Compound, Symmetry, System, Theory, Resistivity ρ at 300 K [uOhm cm]
HfAu, P4/mmm, -, r2SCAN, 25.1
Y3InO, Pm-3m, on the lattice of Y3AlO, PBEsol, 20.9
Y3Ru2Cu, P4/mmm, -, PBEsol, 12.7
Cu5Si, P-62m, -, PBEsol, 6.6